Calculated properties

When the sodium interstitial in Ba4CN4 (Pnma, orthorhombic) is calculated with r2SCAN, the ΔV_rel(Na_i) is 59.8 Å3 and the Na-induced change in net cell magnetic moment (one atom added) is 0.00 Bohr magnetons.

We ran r2SCAN+U on the sodium interstitial in La9Ni5O19 (Fmm2, orthorhombic) and found that its ΔV_rel(Na_i) is 6.4 Å3 and its Na-induced change in net cell magnetic moment (one atom added) is 0.35 Bohr magnetons.

We ran r2SCAN on interstitial Na in ThFeAsN (P4/nmm) and found that its ΔV_rel(Na_i) is 13.6 Å3 and its Na-induced change in net cell magnetic moment (one atom added) is 0.22 Bohr magnetons.

When the sodium interstitial in O2Si (I-42d, tetragonal) is calculated with r2SCAN, the ΔV_rel(Na_i) is 7.8 Å3 and the Na-induced change in net cell magnetic moment (one atom added) is 0.00 Bohr magnetons.

We ran r2SCAN on the sodium interstitial in Cu3N5Sr6 (P4_2mc, tetragonal) and found that its ΔV_rel(Na_i) is 14.0 Å3 and its Na-induced change in net cell magnetic moment (one atom added) is 0.00 Bohr magnetons.

We ran r2SCAN on the sodium interstitial in perovskite BiO3Sr and found that its ΔV_rel(Na_i) is 17.1 Å3 and its Na-induced change in net cell magnetic moment (one atom added) is 0.00 Bohr magnetons.

When the sodium interstitial in O3RhSr2 (Immm, orthorhombic) is calculated with r2SCAN, the ΔV_rel(Na_i) is 12.7 Å3 and the Na-induced change in net cell magnetic moment (one atom added) is 0.70 Bohr magnetons.

We ran r2SCAN on the sodium interstitial in InMg2N4Sb (Pmn2_1, orthorhombic) and found that its ΔV_rel(Na_i) is 13.7 Å3 and its Na-induced change in net cell magnetic moment (one atom added) is 0.00 Bohr magnetons.